First-principles data

According to HSE06-D3(BJ)//r²SCAN+rVV10, GaCl3 adsorbed on amorphous HfO₂ surface with an OH density of 6.7 nm⁻² (cell footprint 1.19 nm²) (remark: not checked against measurements; includes a surface proton's move; one patch of a glass that a learned potential made) has a non-dissociative adsorption energy (negative if bound) of -2.53 eV.

According to r²SCAN+rVV10, the reaction O-H* + Hf(MeCp)2Me(OMe) → O-Hf(MeCp)2Me* + MeOH (Hf(MeCp)2Me(OMe) = methoxo(methyl)bis(methylcyclopentadienyl)hafnium) on α-cristobalite SiO₂(101) slab terminated by single silanols at a coverage of 4.9 nm⁻² (cell footprint 1.63 nm²) (remark: this method missed its lab check on barriers) has an E_TS − E_IS, with the adsorbed state as initial state (IS) of 0.33 eV and a transition-state energy relative to the separated reactants of -0.80 eV.

At the transition-state theory on rev-vdW-DF2//r²SCAN+rVV10 level, the reaction O-H* + Ru(cymene)(chd) → O-Ru(chd)(cymene·H)* (Ru(cymene)(chd) = (1,3-cyclohexadiene)(p-cymene)ruthenium) on O-covered TiN(111) (1 ML O in the sites the next N layer would occupy), 1/3 of the O carrying H (0.93 nm² surface unit cell, gas-phase pressure of 10 Pa) (remark: this method missed its lab check on sticking probabilities; crowded by its periodic images; from a constrained structure, not a true saddle; the product can fall back, so it assumes a further step that takes 1 s; with estimated vibrations) shows a common logarithm of the net per-site reaction rate in s⁻¹ at 150 °C, competition from other reactions ignored of -17.0, a common logarithm of the net per-site reaction rate in s⁻¹ at 250 °C, competition from other reactions ignored of -16.7, a common logarithm of the net per-site reaction rate in s⁻¹ at 350 °C, competition from other reactions ignored of -16.4 and a common logarithm of the net per-site reaction rate in s⁻¹ at 450 °C, competition from other reactions ignored of -16.2.

According to transition-state theory on r²SCAN+rVV10, HfCl4 adsorbed on a full inhibitor layer of p-toluidine (bound by toluidine → C7H8N* + ½ H2; 4.0 per nm²) on bare Cu(111) surface (1.48 nm² surface unit cell, gas-phase pressure of 10 Pa) (remark: not checked against measurements; with estimated vibrations) has a log₁₀ of the equilibrium fractional surface coverage of the undissociated molecule at 250 °C, reactions excluded of -10.1.

According to rev-vdW-DF2//r²SCAN+rVV10, the reaction Hf(NMe2)4 → C8H23HfN4* + H* (by C-H scission; Hf(NMe2)4 = tetrakis(dimethylamido)hafnium) at a full inhibitor layer of 1-hexene (bound by BuCHCH2 → C6H11* + ½ H2; 4.4 per nm²), less one molecule per cell, on bare Ru(0001) surface (cell footprint 1.57 nm²) (remark: not checked against measurements) has a transition-state energy relative to the separated reactants of 0.48 eV, an E_TS − E_IS, with the adsorbed state as initial state (IS) of 1.34 eV, a change in transition-state energy due to the inhibitor (inhibited − uninhibited, most favorable site on each) of 3.31 eV and an E(adsorbed products) − E(separated reactants) of -0.09 eV.

According to rev-vdW-DF2//r²SCAN+rVV10, the reaction Hf(OiPr)4 → Hf(OiPr)3* + OiPr* (Hf(OiPr)4 = tetraisopropoxohafnium) at a full inhibitor layer of aniline (bound by aniline → C6H6N* + ½ H2; 2.7 per nm²), less one molecule per cell, on bare W(110) (1.48 nm² cell) (remark: not checked against measurements) has an E(adsorbed products) − E(separated reactants) of -0.98 eV.